DFT results

| crystal | functional | remark | result |
|---|---|---|---|
| the reaction Ru(CH2CHCH2)2* + H* → Ru(CH2CHCH2)* + CH3CHCH2* on Ru(0001) | harmonic transition-state theory on RPBE//rev-vdW-DF2 | the barrier may be far too high, as the path may not begin at the reactant's lowest pose | log10 of the forward rate constant in s⁻¹ (200 °C, per site at unit coverages) 1.0; log10 of the forward rate constant in s⁻¹ (300 °C, per site at unit coverages) 3.3; log10 of the forward rate constant in s⁻¹ (400 °C, per site at unit coverages) 4.9; log10 of the backward rate constant in s⁻¹ (300 °C, per site at unit coverages) -0.7 |
| cleavage of adsorbed CH2CC into CH2C* and C* at the CsCl-type RuSi(110) surface terminated by Ru and Si atoms | harmonic transition-state theory on RPBE//rev-vdW-DF2 | - | log10 of the forward rate constant in s⁻¹ (200 °C) -7.1; log10 of the forward rate constant in s⁻¹ (300 °C) -3.7; log10 of the forward rate constant in s⁻¹ (400 °C) -1.3; log10 of the backward rate constant in s⁻¹ (300 °C, per site at unit coverages) 1.6 |
| dissociation step *CH3N(CH2)CH2C(CH3)(O)O → *CH3N(CH2)CH2 + *CH3C(O)O on the (111) facet of Cu | harmonic transition-state theory on rev-vdW-DF2 | this method missed its lab check on barriers | log10 of the forward rate constant in s⁻¹ (200 °C) 8.2; log10 of the forward rate constant in s⁻¹ (300 °C) 9.3; log10 of the forward rate constant in s⁻¹ (400 °C) 10.0; log10 of the backward rate constant in s⁻¹ (300 °C, per site at unit coverages) 3.0 |
| cyclo[CH(O)CHCHCHCH]* → C5H5* + O* on the Ir(211) surface | harmonic transition-state theory on rev-vdW-DF2 | this method missed its lab check on barriers | log10 of the forward rate constant in s⁻¹ (200 °C) 1.0; log10 of the forward rate constant in s⁻¹ (300 °C) 3.1; log10 of the forward rate constant in s⁻¹ (400 °C) 4.6; log10 of the backward rate constant in s⁻¹ (300 °C, per site at unit coverages) -5.5 |